Computed values

Task: estimate the DFT (PBEsol) result for the (100) facet of Fe2Pd3Ni in C2/m, monoclinic (11.8 Å film).
Answer: surface formation energy 2.10 J/m²

Task: estimate the DFT (PBEsol) result for the (010) surface of La2AlSi in Amm2 (11.2 Å film).
Answer: surface formation energy 1.20 J/m²

Q: What does r²SCAN+rVV10 give for the (010) facet of NiTi in Pnma, orthorhombic (4.1 Å film)?
A: The surface formation energy is 2.49 J/m².

Task: estimate the DFT (PBEsol) result for the (110) facet of Hf2InB2 in Cmmm, orthorhombic (9.1 Å film).
Answer: surface formation energy 2.41 J/m²

Q: What does r2SCAN meta-GGA give for the (100) facet of Sr2HfS4 in Pbam, orthorhombic (14.6 Å film)?
A: The surface formation energy is 0.90 J/m².

Task: estimate the r2SCAN meta-GGA result for the (010) surface of Ga2NP in Cm (7.0 Å film).
Answer: surface formation energy 0.68 J/m²

Q: What does MACE-MPA-0 (machine-learned potential) give for the (101) surface of Pr2BiO2 in I4/mmm (7.6 Å film)?
A: The surface formation energy is 0.63 J/m².

Q: What does r2SCAN meta-GGA give for the (10-10) facet of ScRhAs in P-62m, hexagonal (5.7 Å film)?
A: The surface formation energy is 1.70 J/m².

Task: estimate the r2SCAN meta-GGA result for the (001) facet of Al2VO5 in Cmcm, orthorhombic (4.8 Å film).
Answer: surface formation energy 1.70 J/m²

Q: What does N12 give for the (11-20) facet of LaPtAs in P-6m2, hexagonal (6.5 Å film)?
A: The surface formation energy is 1.15 J/m².

Q: What does WC give for the (001) facet of Ag2SO3 in P21/c, monoclinic (4.7 Å film) (remark: doubtful: it includes the strain energy of another functional's geometry)?
A: The surface formation energy is 0.33 J/m².

Task: estimate the optPBE-vdW result for the (010) facet of In3PSb2 in Cm, monoclinic (6.7 Å film) (remark: doubtful: it includes the strain energy of another functional's geometry).
Answer: surface formation energy 0.52 J/m²

Task: estimate the SevenNet-l3i5 (machine-learned potential) result for the (100) facet of TiV3 in P4/nmm, tetragonal (8.9 Å film).
Answer: surface formation energy 2.13 J/m²

Q: What does AM05 give for the (110) facet of AuAg5 in P4/mmm, tetragonal (4.1 Å film)?
A: The surface formation energy is 1.27 J/m².

Q: What does EAM (force field) give for the (110) facet of MgZrNi2 in Fm-3m, cubic (6.6 Å film)?
A: The surface formation energy is 1.39 J/m².

Q: What does r2SCAN meta-GGA give for the (101) facet of Rb2PdBr4Cl2 in I4/mmm, tetragonal (11.8 Å film)?
A: The surface formation energy is 0.10 J/m².